Computed values

## wurtzite-type Al0.67Sc0.33N(0001) capacitor with Ti-terminated TiN(111) electrodes at zero bias, 8 cation planes thick, ordered alloy with zigzag chains of the rarer cation, rock-salt TiN strained to fit the film, single domain, with Mg in place of all the outermost cations at its top interface, polarized away from the top interface
r²SCAN+rVV10 results
remark: not checked against measurements; the electrode is strained by up to 5.6%
zero-field out-of-plane polarisation of the structure at the film centre, referenced to the layered hexagonal structure: 107.2 μC/cm²
electric flux density D at mid-thickness of the film: 107.5 μC/cm²
out-of-plane strain at the film center relative to bulk with the same in-plane lattice parameters: 0.1 %